Computed values

rev-vdW-DF2//r2SCAN+rVV10 predicts that tricarbonyl(trimethylenemethane)ruthenium adsorbed on a full inhibitor layer of acetone (bound by acetone → C3H5O* + ½ H2; 3.4 per nm²), less one molecule per cell, on bare TiN(100) surface (1.78 nm² surface unit cell) (remark: not checked against measurements) has a molecular E_ads, negative for exothermic adsorption of -0.67 eV. HSE06-D3(BJ)//r2SCAN+rVV10 gives H2 adsorbed on amorphous HfO2 with 6.7 OH per nm², carrying the product of O-H* + Mo(NMe2)4 → O-Mo(NMe2)3* + HNMe2 (1.19 nm² cell) (remark: not checked against measurements; one patch of a glass that a learned potential made; the precursor's own reaction is doubtful) a molecular E_ads, negative for exothermic adsorption of -0.13 eV. ωB97M-V//r2SCAN+rVV10 gives H2O adsorbed on a full inhibitor layer of CF3COOH (bound by CF3COOH + OH* → C2O2F3* + H2O; 3.4 per nm²) on non-crystalline SiO2 with 4.1 surface OH groups per square nanometer (1.45 nm² surface unit cell) (remark: r2SCAN+rVV10 missed its lab check on layers' densities and losses; one patch of a glass that a learned potential made; the slab has a lower form) a molecular E_ads, negative for exothermic adsorption of -0.54 eV. optB88-vdW//r2SCAN+rVV10 gives dicarbonyl(methylcyclopentadienyl)(nitrosyl)molybdenum adsorbed on a full inhibitor layer of butanethiol (bound by BuSH → C4H9S* + ½ H2; 6.1 per nm²), less one molecule per cell, on pristine W(110) (1.48 nm² surface unit cell) (remark: not checked against measurements; it binds more strongly between the inhibitors; the reference layer relaxed to a lower form) a molecular E_ads, negative for exothermic adsorption of -0.84 eV. r2SCAN+rVV10 gives dicobalt hexacarbonyl tert-butylacetylene adsorbed on a full inhibitor layer of aniline (bound by aniline → C6H6N* + ½ H2; 1.9 per nm²), less one molecule per cell, on pristine Ru(0001) (1.57 nm² surface unit cell) (remark: not checked against measurements) a molecular E_ads, negative for exothermic adsorption of -7.54 eV.